Q: What does HSE06 (partly with r2SCAN force constants) + T-matrix give for an Al dopant on a C site in 4H-carborundum (4H, Al_C(h) in an off-center, vacancy–interstitial-complex-like geometry, charge +4, 1 unpaired electron) (remark: not checked against measurements; the defect's scattering is probably a little low; a charged defect's resonance can depend on the cell's size; leaves out scattering by the defect's spin or reorientation; rough, as its electronic state depends on the k-points)?
A: The lowest resonant phonon-scattering frequency (sharp or broad, from the scattering phase shifts) is 4.7 THz.

Q: What does optB88-vdW//rev-vdW-DF2 give for Ru(C6H6)(chd)* → Ru(cyclo[CCHCHCHCHCH])(chd)* + H* on Ru(0001), CO precoverage 7.5 nm⁻² (1.59 nm² cell, chd: 1,3-cyclohexadiene) (remark: the same calculation in rev-vdW-DF2 missed its lab check on clean surfaces' barriers)?
A: The activation barrier from the adsorbed reactant is 0.97 eV.

Q: What does HSE06 on r2SCAN geometries give for a Ga atom (bonded to 4 O; 3.32 Å from the defect) at an O vacancy (charge +2; the missing O was bonded to 1 In, 2 Ga and 1 Zn; nearest metals Zn at 2.2 Å, Ga at 2.3 Å, Ga at 2.3 Å, In at 2.5 Å and Ga at 3.3 Å) in a-In–Ga–Zn–O with cation ratio In:Ga:Zn = 2:3:1 (remark: such values missed their lab check; a learned potential made the glass; includes a lasting rearrangement of the glass; the sign means little, as η is near 1)?
A: The quadrupole coupling C_Q of ⁷¹Ga is -16.1 MHz.

Q: What does PBE0-D3(BJ)/SMD//B3LYP-D4 give for the attack of two HF on the Si-C bond of SiF3-CH2SiH3 (cluster model for SiC or SiCO) in water (extra explicit H2O: 3, etchant: 1 mol/L, preassociated, mechanism: associative) (remark: this method missed its lab check)?
A: The Gibbs energy barrier at 25 °C (largest rise from the reactants or any minimum reached first) is 140.7 kJ/mol and the log10 of the Eyring rate per bond in s⁻¹ (25 °C, 1 mol/L of preassociated etchant) is -11.9.

Task: estimate the rev-vdW-DF2 result for SiH3SiHSiH3 adsorbed on the Si-terminated CoSi2(111) surface pre-covered by 9.0 Cl nm⁻² (1.12 nm² surface supercell) (remark: this method missed its lab check on clean surfaces; the layer rearranges into a higher form than its reference, and a lower one may exist; may include a further rebuilding of the surface).
Answer: formation energy (against SiH4(g) and H2(g)) 0.97 eV

Task: estimate the HSE06 result for V_O defect in amorphous In-Si oxide, In/Si = 14/1 (averaged over 5 sites having 3 In about the O site, Fermi energy at the conduction band edge, with respect to ½O2) (remark: a learned potential made the glass; not checked against measurements; some of its traps are shallow in r2SCAN, and may ionise in a larger cell).
Answer: formation energy (charge 0) 2.86 eV

Task: estimate the HSE06 result for a C dopant on an O site complexed with a Si dopant on a Hf site in m-hafnium(IV) oxide (4-fold Hf-coordinated O site, mean distance 2.20 Å, total magnetic moment 0 μB for q = 0 and 1 μB for q = -1) (remark: it has rearranged away from the named sites; one charge is never the lowest (negative U)).
Answer: transition level above valence band (0/-1) 3.36 eV and transition level below conduction band (0/-1) 2.36 eV

Task: estimate the r2SCAN on HSE06 geometries result for an Y dopant on a Ge site in α-quartz germanium(IV) oxide (charge +1, spin 1, about C1 symmetry, nucleus: Ge with 4 O at 1.73 to 1.78 Å, 1.78 Å from the atom with the most spin) (remark: a lower, rearranged state exists; the ground state is unsure; the isotropic part lacks core polarization).
Answer: isotropic ⁷³Ge hyperfine coupling a 12.9 MHz and axial ⁷³Ge hyperfine coupling b (A∥ = a + 2b) -0.24 MHz

Task: estimate the r2SCAN ΔSCF on r2SCAN+rVV10 geometries result for a Cl atom (in AlCl2; bonded to Al, and to Ti of the surface; one of 2 alike) of the adsorbed product of the step AlCl3 → AlCl2* + Cl* on bare TiN(100) (coverage 0.86 per nm²) (remark: not checked against measurements; the product may have lower forms).
Answer: core-level Cl 2p3/2 binding-energy shift (relative to Cl bonded to Al in gaseous AlCl3, after adding the adsorbate-free surface's work function) -4.20 eV, initial-state part of the Cl 2p3/2 shift (relative to Cl bonded to Al in gaseous AlCl3, after adding the adsorbate-free surface's work function) -1.60 eV and final-state (screening) part of the Cl 2p3/2 shift (relative to Cl bonded to Al in gaseous AlCl3, after adding the adsorbate-free surface's work function) -2.60 eV

Task: estimate the r²SCAN result for a Zn atom (neighbours O at 1.86, 1.93, 2.05 and 2.08 Å; nearest metal In at 2.84 Å; 2.71 Å from the defect) at an O vacancy (charge +2; the missing O was bonded to 2 Ga and 2 Zn; nearest metals Ga at 1.7 Å, Zn at 2.1 Å, Ga at 2.5 Å, Zn at 2.7 Å and Ga at 3.1 Å) in a-InGaZnO4 at a low density of 4.75 g/cm³ (remark: not checked against measurements; a learned potential made the glass; includes a lasting rearrangement of the glass; without the cell's charged background, about 0.2 eV higher per unit of positive charge; with the core hole its sign may differ).
Answer: initial-state Zn 1s binding-energy shift (relative to its element's mean in the defect-free film) 0.30 eV and initial-state Zn 1s binding-energy shift (relative to the same atom without the defect) 0.82 eV

Q: What does r2SCAN molecular dynamics give for the P recoil in gallium monophosphide (GaP) in F-43m, cubic (PKA bonded to 4 Ga, 144-atom supercell, T = 0 K, recoil about 3° off [-1-1-1] and 3° from the direction to a bonded neighbor, impact parameter 0.1 Å with the Ga atom 2.4 Å ahead) (remark: not checked against measurements)?
A: The energy stored in the relaxed damage (after a recoil of 14.3 eV) is 6.43 eV.

Q: What does LAK ΔSCF on r2SCAN geometries give for an added O atom (bonded to 6 Ti at 2.17 to 2.21 Å; 4.3 Å into the electrode from the electrode's outer plane) at O on N's site (4.3 Å into the electrode from the electrode's outer plane) in a stack of TiN(001)–amorphous Al2O3–TiN(001) junction with O added at an areal density of 5.2 nm⁻² (remark: atoms' shifts narrowly missed their lab check; one small model of the interface; the stack has a lower, rebuilt form; the shift's zero is unsure by a few tenths of an eV; includes this model's interface dipole)?
A: The core-level O 1s binding-energy shift (relative to the mean line 3 to 5.5 Å from the metal in the amorphous Al2O3 without the defect) is 0.78 eV.

Q: What does r²SCAN give for an ordered alloy with magnesium at a site fraction x = 1/8 on the gallium sublattice of gallium mononitride (GaN) in P63mc, hexagonal (wurtzite phase, neutral Ga7MgN8 cell with P3m1 symmetry, under uniaxial tensile stress in the [0001] direction) (remark: not checked against measurements; run without spin, though a magnetic state lies lower at the highest stress; earlier instabilities weren't tested)?
A: The ideal tensile strength (first peak of the true stress) is 32.3 GPa, the engineering tensile strain at the peak stress is 13.6 % and the change in the ideal tensile strength from the pure host's is -6.6 %.

Task: estimate the HSE06-D3(BJ) on r2SCAN+rVV10 geometries result for one Se atom on free-standing monolayer h-BN with a four-atom hole (one B and its three neighbours) (remark: barely checked against measurements).
Answer: binding energy (at its deepest site, against the free atom, positive if bound) 4.44 eV and energy relative to an adatom on the pristine sheet (at its deepest site) -3.96 eV

Task: estimate the r²SCAN result for interstitial Cl (Cl(i)) diffusion in tungsten silicide (WSi2) in I4/mmm, tetragonal (at the highest saddle for in-plane diffusion in (001), Cl coordinated by 2 Si and 3 W, host Si displaced off lattice sites).
Answer: shortest Cl-Si distance 2.10 Å, shortest Cl-W distance 2.16 Å, distance of Cl from the nearest ideal Si site (a vacated one) 1.44 Å and length of Cl's hop 1.18 Å

Q: What does HSE06-D3(BJ)//r2SCAN+rVV10 give for the etch step (*Ge)2GeI2 + HI(g) → (*Ge)GeI3 + *GeH (HI breaking the Ge-Ge back bond; once the site has reacted with 1 HI) on Ge(100)-2×1 with the dangling bond of every dimer atom saturated by one H (1.28 nm² supercell) (remark: its k-points omit Γ, so the gap may be too wide)?
A: The calculated gap of the thin slab with its surface states (before the step) is 1.85 eV, the highest occupied level of the slab (before the step, relative to vacuum) is -5.37 eV, the lowest unoccupied level of the slab (before the step, relative to vacuum) is -3.52 eV, the calculated gap of the thin slab with its surface states (at the transition state) is 1.07 eV and the calculated gap of the thin slab with its surface states (with the products adsorbed) is 1.49 eV.